We ran RPBE on S substituting for Ru at the metastable form of the coincidence interface of RuAl(110) with O-terminated α-quartz SiO2(0001) (one solute atom per 1.26 nm², matched at 10:6 surface cells, rotated by 0°, SiO2 strained by 1.1% and -1%) (remark: the same calculation in r2SCAN missed its lab check; an idealized interface, with no sites tried inside the SiO2; the partner has distorted; the clean interface may be only metastable; a lower, rearranged form isn't counted; the host has moments that may be an artifact; the interface was relaxed in a higher electronic state; the conductor would break within itself first; the fracture surfaces are metastable; the bare oxygen-rich face may have a lower form) and found that its Rice-Wang change in work of separation per solute atom, solute on the RuAl fracture surface (negative if embrittling) is 0.03 eV.
When tellurium impurity at the CSL Σ5 (210)[001] symmetric tilt boundary in fcc copper (one impurity atom per 0.86 nm²) is calculated with GGA-PBEsol (remark: only its sign in r2SCAN was checked against measurements), the effect of solute on work of separation, per solute atom, Rice-Wang (positive = cohesion-enhancing, negative = embrittling), ground-state solute site on either fracture surface is -2.13 eV.
We ran RPBE on interstitial N at the coincidence interface of Al3Sc(111) with N-terminated WC-type TaN(0001) (areal solute density 1/0.87 nm⁻², commensurate 1:4 surface cells, θ = 0°, ε(TaN) = -1.6%, -1.6%) (remark: the same calculation in r2SCAN missed its lab check; an idealized interface, with no sites tried inside the TaN; the conductor would break within itself first; the fracture surfaces are metastable) and found that its Rice-Wang change in work of separation per solute atom, solute on the TaN fracture surface (negative if embrittling) is 0.95 eV.
When Si substituting for Rh at the Σ5 (310)[001] symmetric tilt grain boundary in CsCl-type RhAl (one solute atom per 0.84 nm²) is calculated with RPBE (remark: not checked against measurements), the effect of solute on work of separation, per solute atom, Rice-Wang (positive = cohesion-enhancing, negative = embrittling), ground-state solute site on either fracture surface is -0.78 eV.
When titanium at the commensurate interface between Cu(111) and the Ta-terminated (0001) surface of trigonal Ta₂N (areal solute density 1/0.72 nm⁻², commensurate 13:9 surface cells, θ = 13.9°, ε(Ta₂N) = -1.2%, -1.2%) is calculated with RPBE (remark: the same calculation in r2SCAN missed its lab check; an idealized interface, with no sites tried inside the Ta2N; the conductor would break within itself first), the Rice-Wang change in work of separation per solute atom, solute on the Ta₂N fracture surface (negative if embrittling) is 0.59 eV.
We ran RPBE on Ni at the coincidence interface of Rh(111) with Al-terminated α-Al2O3(0001) (one solute atom per 0.75 nm², matched at 3:1 surface cells, rotated by 30°, Al2O3 strained by -2.2% and -2.2%) (remark: the same calculation in r2SCAN missed its lab check; an idealized interface, with no sites tried inside the Al2O3; the cell's two interfaces act on each other across the thin layer) and found that its Rice-Wang strengthening energy per solute atom (positive = strengthening, negative = embrittling), solute remaining on the Rh surface is 0.08 eV.
We ran r²SCAN on Zn at the [1-210](10-13) STGB in hcp Ru (tilt axis [1-210], boundary plane (10-13)) (one impurity atom per 0.67 nm²) (remark: only its sign was checked against measurements; the host has moments that may be an artifact) and found that its effect of solute on work of separation, per solute atom, Rice-Wang (positive = cohesion-enhancing, negative = embrittling), ground-state solute site on either fracture surface is -1.03 eV and its change in work of separation per unit area (solute at its most stable site on either fracture surface) is -0.25 J m⁻².
When interstitial B at the coincidence interface of Al3Sc(111) with Ru(0001) (one solute atom per 0.87 nm², matched at 3:13 surface cells, rotated by 16.1°, Ru strained by 2.7% and 2.7%) is calculated with r²SCAN (remark: this method missed its lab check; an idealized interface, with no sites tried inside the Ru; the conductor would break within itself first), the Rice-Wang change in work of separation per solute atom, solute on the Al₃Sc fracture surface (negative if embrittling) is 0.34 eV and the change in work of separation per unit area, solute on the Al₃Sc fracture surface is 0.06 J m⁻².
We ran r²SCAN on Mg at the coincidence interface of Al(111) with Ti-terminated TiN(111) (one solute atom per 0.90 nm², matched at 13:12 surface cells, rotated by 16.1°, TiN strained by -1.7% and -1.7%) (remark: this method missed its lab check; an idealized interface, with no sites tried inside the TiN; the fracture surfaces are metastable; the conductor would break within itself first) and found that its Rice-Wang change in work of separation per solute atom, solute on the TiN fracture surface (negative if embrittling) is -0.31 eV and its change in work of separation per unit area, solute on the TiN fracture surface is -0.06 J m⁻².
We ran r²SCAN on Al at the coincidence interface of Cu(111) with bcc Ta(110) (one solute atom per 0.78 nm², matched at 14:10 surface cells, rotated by 10.2°, Ta strained by 3.1% and -2.7%) (remark: this method missed its lab check; an idealized interface, with no sites tried inside the Ta; the conductor would break within itself first) and found that its Rice-Wang strengthening energy per solute atom (positive = strengthening, negative = embrittling), solute remaining on the Cu surface is -0.05 eV and its change in work of separation per unit area (solute on the Cu fracture surface) is -0.01 J m⁻².
When bcc Mo Σ3 (112)[1-10] symmetric tilt grain boundary containing Mg solute (one impurity atom per 0.73 nm²) is calculated with RPBE (remark: only its sign in r2SCAN was checked against measurements), the Rice-Wang change in work of separation per solute atom, solute left in its as-cleaved position (negative if embrittling) is -1.31 eV.
We ran r²SCAN on interfacial B in the Rh(111)/Si₃N₄(0001) coincidence interface (beta polymorph of Si₃N₄) (areal solute density 1/1.56 nm⁻², commensurate 25:3 surface cells, θ = 30°, ε(Si₃N₄) = 2%, 2%) (remark: this method missed its lab check; an idealized interface, with no sites tried inside the Si3N4; the host has moments that may be an artifact; may not be fully relaxed) and found that its Rice-Wang strengthening energy per solute atom (positive = strengthening, negative = embrittling), solute remaining on the Rh surface is 0.52 eV and its change in work of separation per unit area (solute on the Rh fracture surface) is 0.05 J m⁻².
We ran r²SCAN on bismuth impurity at the CSL Σ5 (310)[001] symmetric tilt boundary in fcc gold (one impurity atom per 0.54 nm²) (remark: only its sign was checked against measurements) and found that its effect of solute on work of separation, per solute atom, Rice-Wang (positive = cohesion-enhancing, negative = embrittling), ground-state solute site on either fracture surface is -0.79 eV and its change in work of separation per unit area (solute at its most stable site on either fracture surface) is -0.24 J m⁻².
We ran GGA-PBEsol on P substituting for Si at the (103)[010] symmetric tilt grain boundary in C11b WSi2 (one solute atom per 1.00 nm²) (remark: not checked against measurements) and found that its Rice-Wang change in work of separation per solute atom, solute left in its as-cleaved position (negative if embrittling) is -0.65 eV.
When interstitial H at the (112)[1-10] symmetric tilt grain boundary in C11b MoSi2 (one solute atom per 0.82 nm²) is calculated with GGA-PBEsol (remark: not checked against measurements), the Rice-Wang change in work of separation per solute atom, solute left in its as-cleaved position (negative if embrittling) is -0.36 eV.
We ran GGA-PBEsol on P at the Ir/TaN coincidence phase boundary, (111) plane of Ir against the Ta-terminated (0001) plane of WC-type TaN (areal solute density 1/1.02 nm⁻², commensurate 16:13 surface cells, θ = 13.9°, ε(TaN) = 2.7%, 2.7%) (remark: the same calculation in r2SCAN missed its lab check; an idealized interface, with no sites tried inside the TaN; the conductor would break within itself first) and found that its Rice-Wang strengthening energy per solute atom (positive = strengthening, negative = embrittling), solute remaining on the Ir surface is -2.16 eV.
When substitutional Si on the Ni site at the Σ3 (111)[1-10] symmetric tilt grain boundary of CsCl-type NiAl (one impurity atom per 0.57 nm²) is calculated with r²SCAN (remark: not checked against measurements), the Rice-Wang change in work of separation per solute atom, solute left in its as-cleaved position (negative if embrittling) is -0.93 eV, the segregation-induced change in ideal work of fracture per unit area, solute staying at its as-cleaved site is -0.26 J m⁻² and the E_seg^FS (substitutional in bulk NiAl → as-cleaved surface site, negative = bound) is -2.23 eV.
When O at the coincidence interface of Ru(0001) with two sheets of graphene (one solute atom per 0.82 nm², matched at 13:16 surface cells, rotated by 13.9°, graphene strained by -1% and -1%) is calculated with RPBE+D4 (remark: the same calculation in r2SCAN missed its lab check; an idealized interface, with no sites tried inside the graphene), the Rice-Wang strengthening energy per solute atom (positive = strengthening, negative = embrittling), solute remaining on the Ru surface is -1.17 eV.
We ran GGA-PBEsol on Cl on the Mo site at the coincidence interface between tetragonal MoSi₂(110) and Ti-terminated TiN(111) (areal solute density 1/0.71 nm⁻², commensurate 4:9 surface cells, θ = 0.1°, ε(TiN) = 0.9%, 0.6%) (remark: the same calculation in r2SCAN missed its lab check; an idealized interface, with no sites tried inside the TiN; the conductor would break within itself first) and found that its Rice-Wang change in work of separation per solute atom, solute on the TiN fracture surface (negative if embrittling) is -4.99 eV.
We ran GGA-PBEsol on fcc Rh Σ9 (221)[1-10] symmetrical tilt grain boundary with S impurity (one impurity atom per 0.87 nm²) (remark: only its sign in r2SCAN was checked against measurements) and found that its effect of solute on work of separation, per solute atom, Rice-Wang (positive = cohesion-enhancing, negative = embrittling), ground-state solute site on either fracture surface is -1.80 eV.
We ran RPBE on Cl substituting for Al at the coincidence interface of Al3Sc(111) with Ti-terminated TiN(111) (one solute atom per 0.87 nm², matched at 1:4 surface cells, rotated by 0°, TiN strained by -3.4% and -3.4%) (remark: the same calculation in r2SCAN missed its lab check; an idealized interface, with no sites tried inside the TiN; the conductor would break within itself first) and found that its Rice-Wang change in work of separation per solute atom, solute on the Al₃Sc fracture surface (negative if embrittling) is -2.68 eV.
We ran GGA-PBEsol on Sn substituting for Ru at the Σ5 (310)[001] symmetric tilt grain boundary in CsCl-type RuAl (one solute atom per 0.84 nm²) (remark: not checked against measurements) and found that its effect of solute on work of separation, per solute atom, Rice-Wang (positive = cohesion-enhancing, negative = embrittling), ground-state solute site on either fracture surface is -2.57 eV.
When oxygen segregated at the Ru(0001)∥Si-terminated 3C-SiC(111) coincidence interface (areal solute density 1/0.76 nm⁻², commensurate 4:3 surface cells, θ = 30°, ε(SiC) = 1.4%, 1.4%) is calculated with RPBE (remark: the same calculation in r2SCAN missed its lab check; an idealized interface, with no sites tried inside the SiC), the Rice-Wang strengthening energy per solute atom (positive = strengthening, negative = embrittling), solute remaining on the Ru surface is -1.65 eV.
When W at the Rh(111)/TiN(111) coincidence interface with Ti-terminated TiN (areal solute density 1/1.00 nm⁻², commensurate 16:13 surface cells, θ = 13.9°, ε(TiN) = -0.4%, -0.4%) is calculated with r²SCAN (remark: this method missed its lab check; an idealized interface, with no sites tried inside the TiN; the conductor would break within itself first), the Rice-Wang change in work of separation per solute atom, solute on the TiN fracture surface (negative if embrittling) is 3.77 eV and the change in work of separation per unit area, solute on the TiN fracture surface is 0.60 J m⁻².